Computed values

- RbKPtTe2 (Imm2): hybrid DFT (HSE06) computed maximum bandgap in the neighbourhood of the Fermi energy 1.698 eV, computed E_gap (HOMO-LUMO) 1.698 eV
- SrReO3(110) surface (C2/m), 15.6 Å thin film: HSEsol+SOC (remark: doubtful: it includes the strain energy of another functional's geometry) E_surf 0.8 J/m²
- CrPt7 (Fm-3m): DFT-PBEsol D(E) averaged from about 0.4 eV below to about 0.4 eV above E_F 1.294 states/eV per atom, spin polarization around the Fermi energy 24.24 %, maximum site-projected spin moment 2.987 μB
- Ca2MgO3(001) surface (Immm), 14.6 Å thin film: HSEsol electron affinity (EA) 0.9 eV
- TiMo4S8Se2, sheet: DFT-PBEsol lattice constant a 3.186 Å, b-axis lattice constant 13.96 Å, thickness t measured between outermost atomic centres 3.321 Å
- NbO2I, bromine replacing iodine in a sheet, 12.5% Br-doped: DFT (r2SCAN) computed maximum bandgap in the neighbourhood of the Fermi energy 1.204 eV, computed E_gap (HOMO-LUMO) 1.204 eV
- Ti3Zn3N (Fd-3m), manganese replacing titanium, 1 of 12 replaced: HSE12s D(E) averaged from about 0.4 eV below to about 0.4 eV above E_F 0.355 states/eV per atom, spin polarization around the Fermi energy 3.73 %, total spin moment m_s of the cell 2.999 μB, maximum site-projected spin moment 4.203 μB
- RbKCuAs (Ama2): DFT-PBEsol (remark: doubtful) orientationally averaged electronic relative permittivity ε_r,∞ 6.670, polarization-averaged long-wavelength refractive index 2.583
- In6Ga2Bi(100) surface (C2/m), 9.6 Å thin film: DFT (r2SCAN) (remark: doubtful) D(E) averaged from about 0.2 eV below to about 0.2 eV above E_F 0.394 states/eV per atom
- Ir5InGa4 (P4/mmm), (110) surface, 8.5 Å film: hybrid DFT (HSE06) D(E) averaged from about 0.2 eV below to about 0.2 eV above E_F 0.313 states/eV per atom
- Hf3Zr3GaBi2 (P-62m): hybrid DFT (HSE06) bulk modulus 114 GPa
- Nb4VIr5(101) surface (P4/mmm), 11.2 Å thin film: HISS work function Φ 4.1 eV
- YGaSe2 (R-3m): WC average electron effective mass 0.54 m_0
- V3GaN (Cmcm), neutral vanadium vacancy (site 2 of 2), periodic cell with 30 atoms: HLE17 D(E) averaged from about 0.4 eV below to about 0.4 eV above E_F 0.819 states/eV per atom
- ordered LuSe0.75S0.25 (Pm-3m), neutral sulfur on the selenium site, 32-atom cell, μ_i = μ_i(pure element): hybrid DFT (HSE06) (remark: doubtful: it includes the strain energy of another functional's geometry) defect formation enthalpy ΔH_f -0.7 eV
- Al3GaP4S12Se4 (P1): hybrid DFT (HSE06) computed energy band gap 3.1 eV